DFT results

the lithium chromium telluride LiCr2Te4 in C2/m was studied in DFT (r2SCAN), where its formation energy equals -0.59 eV/atom.